Computed values

Si dangling bond (backed by three O) with P in place of the Si near the interface of SiO2 on Si0.75Ge0.25(110) strained to Si, 4.3 Å from interface 2 on the amorphous SiO2 side by HISS (remark: one site in one model; shallow levels aren't counted) → stable charge across the gap of Si0.75Ge0.25 0.00 e